First-principles data

YNb17C9 (space group R3m) by DFT (PBEsol) -> density of states within about 0.4 eV of the Fermi level 0.561 states/eV per atom
D03-ordered Fe3Al by HSE06 hybrid DFT -> density of states within about 0.4 eV of the Fermi level 0.477 states/eV per atom, spin polarisation near the Fermi level -52.07 %, largest spin moment on one atom 3.180 μB; vs expt.: ordered moment 2.14 μB (ordered bcc, for Fe, Fe site with eight Fe neighbours)
NbWTi2C4 (space group R-3m) by DFT (PBEsol) -> density of states within about 0.4 eV of the Fermi level 0.339 states/eV per atom
A15 Cr3Si by r2SCAN meta-GGA -> density of states within about 0.4 eV of the Fermi level 0.650 states/eV per atom
WNi6Ga (space group P4/mmm), neutral W vacancy, 32-atom cell by HSE06 hybrid DFT -> density of states within about 0.4 eV of the Fermi level 0.362 states/eV per atom
Nb2IrCo3 (space group P63/mmc), neutral Nb-site vacancy, calculated in a cell of 36 atoms by DFT (PBEsol) -> density of states within about 0.4 eV of the Fermi level 1.252 states/eV per atom, spin polarisation near the Fermi level -3.32 %, net spin moment of the cell 3.182 μB, largest spin moment on one atom 0.268 μB
Sc2V2Ge2N (space group I4/mmm), Ga at the Ge position, 1-in-10 replacement by HSE06 hybrid DFT (remark: doubtful: the cells may differ in a second way, such as a distortion that only some of them made, so their differences needn't come from the stated change) -> density of states within about 0.4 eV of the Fermi level 0.525 states/eV per atom
La8Bi3Te4Se (space group R-3m) by DFT-LDA -> density of states within about 0.4 eV of the Fermi level 0.488 states/eV per atom
Sc7Si2Te2 (space group Imm2), P at the Te position (7-fold site), 1-in-6 replacement by r2SCAN+rVV10 -> density of states within about 0.4 eV of the Fermi level 0.874 states/eV per atom
Ga3BN2P2 (space group P3m1), neutral N-site vacancy (next to 4 Ga), calculated in a cell of 32 atoms by r2SCAN meta-GGA -> density of states within about 0.4 eV of the Fermi level 0.101 states/eV per atom
Ti3TaNb3C7 (space group R3m), N at the C position (site 5 of 7), 4.76% N substitution by HSE06 hybrid DFT -> density of states within about 0.4 eV of the Fermi level 0.237 states/eV per atom
Zr3O (space group P6322), Nb substituting for Zr, 1 in 18 by AM05 -> density of states within about 0.4 eV of the Fermi level 0.699 states/eV per atom
LaY2Ga6 (space group P-31m), neutral La-on-Y antisite, calculated in a cell of 27 atoms by DFT (PBEsol) -> density of states within about 0.4 eV of the Fermi level 0.499 states/eV per atom
Nb3Si2 (space group P4/mbm), Pb substituting for Si, 1 in 12 by r2SCAN+SOC -> density of states within about 0.4 eV of the Fermi level 0.538 states/eV per atom
MgLa2Zn4Si3 (space group P-4m2) by DFT (PBEsol) -> density of states within about 0.4 eV of the Fermi level 0.341 states/eV per atom, shear modulus (Hill average) 51.64 GPa, Young's modulus (Hill average) 128.5 GPa, elastic constant C11 142.4 GPa, elastic constant C12 45.05 GPa, elastic constant C13 61.67 GPa
fct FePt, Sn at the Fe position, 1-in-16 replacement by r2SCAN meta-GGA -> density of states within about 0.4 eV of the Fermi level 0.577 states/eV per atom, spin polarisation near the Fermi level -54.32 %, net spin moment of the cell 53.45 μB, largest spin moment on one atom 3.317 μB
Y6PdIn2 (space group P-62m) by MS-B86bl -> density of states within about 0.4 eV of the Fermi level 1.351 states/eV per atom
Ba6PtNi (space group P-31c), Co at the Pt position, 1-in-4 replacement by SCAN+rVV10 -> density of states within about 0.4 eV of the Fermi level 0.850 states/eV per atom
WRh6Sn (space group P4/mmm) by HSE12 -> density of states within about 0.4 eV of the Fermi level 0.355 states/eV per atom
BaTeSe (space group Imm2), neutral Ba-site vacancy (next to 3 Se and 4 Te), calculated in a cell of 36 atoms by DFT (PBEsol) (remark: doubtful: it relaxed to a cell whose proportions differ from the given one's by over 8%) -> density of states within about 0.4 eV of the Fermi level 0.222 states/eV per atom
BaAg2Sb2 (space group Cmme), La at the Ba position, 1-in-6 replacement by HSE06 hybrid DFT -> density of states within about 0.4 eV of the Fermi level 0.209 states/eV per atom
Ti2NbGe2 (space group P4/mbm), neutral Ge-site vacancy, calculated in a cell of 40 atoms by HSE06 hybrid DFT -> density of states within about 0.4 eV of the Fermi level 0.449 states/eV per atom
Hf2CoAl8 (space group P4/mmm) by optB86b-vdW -> density of states within about 0.4 eV of the Fermi level 0.371 states/eV per atom
Zr2FePt9 (space group P4/mmm), neutral Fe-on-Pt antisite (site 1 of 4), calculated in a cell of 24 atoms by DFT (PBEsol) (remark: not the ground state) -> density of states within about 0.4 eV of the Fermi level 0.517 states/eV per atom, spin polarisation near the Fermi level -32.53 %, net spin moment of the cell 12.55 μB, largest spin moment on one atom 3.352 μB